DFT results

gas-phase dissociative ionization e⁻ + Ni(EtCp)F → Ni(EtCp) + F⁺ + 2 e⁻ by B2GP-PLYP-D3(BJ)//ωB97X-D3(BJ) (remark: not checked against measurements) → thermochemical threshold at 0 K 22.06 eV
gallium zinc oxide (amorphous, 1 Ga per 5 Zn), O atom (bonded to 4 Zn; 2.70 Å from the defect) at an O vacancy holding two H (charge 0; as two H on metals; the missing O was bonded to 4 Zn; nearest metals Zn at 1.7 Å, Zn at 1.8 Å, Zn at 2.8 Å, Zn at 2.9 Å and Zn at 3.7 Å) by r2SCAN meta-GGA (remark: such values missed their lab check; a learned potential made the glass) → ¹⁷O C_Q 1.39 MHz, η (EFG) 0.84
gallium zinc oxide (amorphous, 1 Ga per 2 Zn), Ga atom (bonded to 4 O; 2.88 Å from the defect) at interstitial H (charge -1; as H on metal; nearest metals Zn at 1.6 Å, Zn at 1.8 Å, Ga at 2.8 Å, Ga at 2.9 Å and Ga at 3.1 Å) by r2SCAN meta-GGA (remark: not checked against measurements; a learned potential made the glass; usually not the lowest form at this charge; without the cell's charged background, about 0.2 eV higher per unit of positive charge; with the core hole its sign may differ) → initial-state chemical shift of the Ga 1s binding energy from its mean in the defect-free film -0.30 eV, defect-induced initial-state shift in the Ga 1s binding energy of the same atom -0.06 eV
gaseous MoO2(OSiBr(OSiH3)2)Br by ωB97X-D3(BJ) → net dipole moment 2.09 D
gas-phase dissociative ionization e⁻ + SnCl2(thf) → SnCl(thf) + Cl⁺ + 2 e⁻, thf: tetrahydrofuran by r2SCAN-D4//ωB97X-D3(BJ) (remark: not checked against measurements) → thermochemical threshold at 0 K 17.19 eV
the aqueous conversion of [Zn(CHO2)(H2O)5]⁺ (octahedral, singlet, ligand bound by 1 carboxyl O) to [Zn(CHO2)(H2O)3]⁺ (trigonal bipyramidal, singlet, ligand bound by 2 carboxyl O), balanced by liquid water; ligand, in any protonation state: formate by r2SCAN-D4/SMD//B3LYP-D4 with no outer waters (remark: not checked against measurements) → ΔG°(25 °C) 18.2 kJ/mol
the reaction CH4* → CH3* + H* on Al-terminated RuAl(100) precovered with 5.6 CH3 per nm², 1.07 nm² cell by harmonic transition-state theory on optB88-vdW//rev-vdW-DF2 (remark: the same calculation in rev-vdW-DF2 missed its lab check on clean surfaces' barriers; the layer rearranges into a higher form than its reference, and a lower one may exist) → log10 kb (s⁻¹ per site, unit coverages) at 300 °C 3.0
the reaction cyclo[CCHCH(O)CHCH]* → cyclo[CCCH(O)CHCH]* + H* on Ir(211) by RPBE//rev-vdW-DF2 (remark: not checked against measurements) → ΔE of reaction with adsorbates at infinite separation 0.02 eV
Ga(SiH3)2⁻ formation through loss of neutral SiH3 in DEA to gaseous Ga(SiH3)3 by B2GP-PLYP-D3(BJ)//ωB97X-D3(BJ) (remark: not checked against measurements) → thermochemical threshold at 0 K 1.01 eV
SiH3Cl adsorbate on the (101) surface of α-cristobalite SiO2 with a single silanol coverage of 4.9 per nm², coverage 0.61 × 10¹⁴ cm⁻², molecular state by HSE06-D3//r2SCAN+rVV10 (remark: the same calculation in r2SCAN+rVV10 missed its lab check) → E_ads (negative for stable adsorption) -0.46 eV
the reaction Ni(iPr-amd)2(g) + 2 SiH3N(CH3)2(g) → NiSi2(s) + 2 CH3CH(CH3)NC(CH3)NC(CH3)CH3(g) + 2 CH3NCH2(g) + 5 H2(g), iPr-amd: N,N'-diisopropylacetamidinate by ωB97M-V with measured sublimation enthalpies and rev-vdW-DF2's formation energy of the solid (remark: this method missed its lab check) → ΔH_298K for the reaction 2.08 eV
the gas-phase reaction MgCp2(NHMe2) → MgCp2 + HNMe2 by a collision-limit estimate on ωB97M(2)//PBE0-D3(BJ) (remark: not checked against measurements; at the collision or kT/h limit) → log10(k∞,max/s⁻¹) at 300 °C 13.1
gas-phase reaction HCl + SiH(NH2)3 → H2 + SiCl(NH2)3, second reactant: a molecular model of a hydride on nitride; surface modeled: silicon nitride by ωB97X-D3(BJ) → activation entropy at 298 K and 1 bar relative to the separated reactants on the singlet surface -151.5 J/(mol K), ΔZPE‡ (singlet, relative to separated reactants) 6.1 kJ/mol
Cu/Cu(111), single adatom at a B-type step with alternating Cu and Sb edge atoms by r2SCAN+rVV10 (remark: this method missed its lab check on barriers; the adatom is metastable, as it's lower once it enters or rearranges the surface; it may sink or react before it hops; the added element's arrangement is assumed) → upper-terrace surface diffusion activation energy, hop mechanism 0.093 eV, diffusion barrier for hopping along the lower step edge 0.309 eV, energy barrier for an adatom at the upper step edge to hop down to the lower terrace 1.405 eV, Ehrlich-Schwoebel (ES) barrier, hopping mechanism, as descent saddle minus terrace saddle 1.311 eV, activation energy for step descent via the exchange mechanism, starting at the upper edge 0.317 eV, excess energy of the exchange-descent transition state over the terrace-diffusion transition state 0.223 eV
CHNCH/CoAl(110) with mixed Al/Co termination by rev-vdW-DF2 (remark: this method missed its lab check) → formation energy referenced to gas-phase CH4, NH3 and H2 3.10 eV
P_Al at the Σ3 (111)[1-10] STGB in CsCl-type RhAl, areal solute density 1/0.61 nm⁻² by r2SCAN meta-GGA (remark: not checked against measurements; the fracture surfaces are metastable) → ΔW_sep per solute atom (Rice-Wang), solute at the most stable site of either fracture surface, negative for embrittlement -1.60 eV, ΔW_sep per unit area with the solute on its preferred fracture surface, at the most stable site -0.42 J/m2, E_seg^FS (substitutional in bulk RhAl → lowest-energy site on either fracture surface, negative = bound) -3.05 eV